K2NiF4-type Ca2SiO4 (001) surface (I4/mmm), 17.4 Å thick film
functional: DFT-PBEsol
surface energy per unit area: 0.84 J m-2

ζ′-Au5Sn
functional: r2SCAN+SOC
calculated band gap E_g: 0.00 eV
measured: band gap = 0 eV (a metal, no gap)

RbNaHg2Br6 (R-3), Ga_Hg defect, 1 out of 8
functional: PBEsol+D3(BJ)
total magnetization of the cell: 0.996 Bohr magnetons
maximum site-projected spin moment: 0.353 Bohr magnetons

SrCo3Rh2P2 (Cm)
functional: DFT-PBEsol
average volume per atom: 14.0 Å3/atom

CaAu2Zn2Ga2 (R-3m), Ag_Au defect, 12.5% Ag-doped
functional: DFT-PBEsol
DOS near E_F (about ±0.4 eV): 0.368 states/eV per atom

CaYAgTe3 (Cmcm)
functional: DFT-r2SCAN
electron effective mass m*: 0.72 mₑ

MgAu6In (P-6m2), neutral Au vacancy (site 2 of 2), 24-atom cell
functional: r2SCAN-L
remark: doubtful
DOS near E_F (about ±0.4 eV): 0.348 states/eV per atom

BeZn3Se4 (100) surface (I-42m), 8.3 Å thick film
functional: WC
E_vac − E_CBM: 4.90 eV

CdIn2GeN4 (I-42m), v_Ge (q = 0) defect, 32 atoms/cell
functional: PBEsol+SOC
total magnetization of the cell: 3.924 Bohr magnetons
maximum site-projected spin moment: 0.558 Bohr magnetons
highest atom-resolved orbital moment m_L in absolute value: 0.003 Bohr magnetons

HgZn2O3 (Fdd2), In_Zn defect (site 1 of 3), 1 out of 8
functional: r2SCAN+D3(BJ)-ATM
calculated E_gap (HOMO-LUMO): 0.000 eV

TiCo (001) surface (Cmcm), 6.0 Å thick film
functional: DFT (LDA)
remark: doubtful: it includes the strain energy of another functional's geometry
surface energy per unit area: 2.64 J m-2

Mg5Se4Te (100) surface (I-4m2), 8.6 Å thick film
functional: WC
calculated band gap E_g: 2.25 eV

CuSn2SeS3 (R-3m), v_S (q = 0) defect, vs. pure elements, 28 atoms/cell
functional: DFT-r2SCAN
defect formation energy: 1.35 eV

Nb8Fe (Fmmm), (010) surface, 19.4 Å film
functional: MACE-MPA-0 (machine-learned potential)
surface energy per unit area: 2.22 J m-2

Li4CdP2 (R-3m), P_Cd (q = 0) defect, 28 atoms/cell
functional: WC
total magnetization of the cell: 0.997 Bohr magnetons
maximum site-projected spin moment: 0.111 Bohr magnetons

Hf2Ge (I4/mcm), Cu substituting for Ge, 1 in 8
functional: DFT-HSE06
ΔE_sub: 2.34 eV

Ta4Mo (100) surface (I4/m), 10.9 Å thick film
functional: DFT-HSE06
remark: doubtful: it includes the strain energy of another functional's geometry
surface energy per unit area: 3.14 J m-2

Sn2Se3Te (Pmn21)
functional: rVV10
remark: doubtful: it relaxed to a cell whose proportions differ from the given one's by over 8%
modulus of rigidity (Hill average): 14.27 GPa
isotropic Young's modulus in the Voigt–Reuss–Hill (VRH) scheme: 37.96 GPa
Poisson's ratio (Hill): 0.330

InGa2BAs4 (010) surface (Cm), 9.8 Å thick film
functional: DFT-r2SCAN
E_vac − E_VBM: 5.10 eV

KCdN3O6 (R3), Sr_K defect, 1 out of 4
functional: DFT (LDA)
total magnetization of the cell: 0.996 Bohr magnetons
maximum site-projected spin moment: 0.046 Bohr magnetons

Mo3S2Se4 (Cm)
functional: rev-vdW-DF2
direction-averaged hole mass m_h (harmonic mean): 0.898 mₑ

Ni5GaSe2, v_Se (q = 0) defect in a sheet, vs. pure elements, 32 atoms/cell
functional: SCAN+rVV10
remark: doubtful: it includes the strain energy of another functional's geometry
defect formation energy: 2.86 eV

Fr8Hg2AsP3 (Pm)
functional: DFT-HSE06
mass density: 5.751 g/cm³
average nearest-neighbor distance ⟨d_NN⟩: 3.145 angstrom
a-axis lattice constant: 10.33 angstrom
b lattice parameter: 6.376 angstrom
c lattice constant: 11.04 angstrom
β angle of the conventional unit cell: 110.9 deg

RbSnCl3 (100) surface (P21/m), 22.0 Å thick film
functional: DFT-r2SCAN
calculated band gap E_g: 3.51 eV

Mg5In (Cmmm), neutral In-on-Mg antisite (site 3 of 3), 36-atom cell
functional: DFT-r2SCAN
DOS near E_F (about ±0.4 eV): 0.397 states/eV per atom

SiGeN4 (P21/c)
functional: MS1
remark: doubtful: it includes the strain energy of another functional's geometry
ΔE_mix vs. Pa-3 SiN2 and Pa-3 GeN2: 14.52 meV/atom

SrBi2HfO6 (R3), Pb_Bi defect (site 2 of 2), 1 out of 6
functional: DFT-PBEsol
total magnetization of the cell: 1 Bohr magnetons
maximum site-projected spin moment: 0.147 Bohr magnetons

Zr6AuSn (Pm-3), In substituting for Sn, 1 in 4
functional: AM05
remark: doubtful: it includes the strain energy of another functional's geometry
ΔE_sub: 0.63 eV

Cd8S5SeTe2 (Pmm2), As substituting for Te, 1 in 4
functional: DFT-HSE06
calculated E_gap (HOMO-LUMO): 0.000 eV

Ta2O5 (Cmmm), Sb substituting for Ta, 1 in 8
functional: DFT (LDA)
remark: doubtful: it includes the strain energy of another functional's geometry
ΔE_sub: 5.34 eV

SrCuSn2, thin film exposing the (001) face, ~9 Å thick
functional: PBEsol+D3(BJ)
DOS near E_F (about ±0.2 eV): 0.493 states/eV per atom

Cd2ZnTe3 (Cc), (010) surface, 20.2 Å film
functional: DFT-HSE06
calculated band gap E_g: 1.97 eV